DFT results

bare Mo(110), reaction Mo(MeCp)(CO)2(NO) → O* + C8H7MoNO2* (Mo(MeCp)(CO)2(NO) = dicarbonyl(methylcyclopentadienyl)(nitrosyl)molybdenum), 1.12 nm² cell
functional: r2SCAN+rVV10
Bader partial charge on the reacting Mo atom in the transition-state structure: 0.41 e
Bader partial charge on the reacting N atom in the transition-state structure: -0.97 e
Bader partial charge on the reacting O atom in the transition-state structure: -0.77 e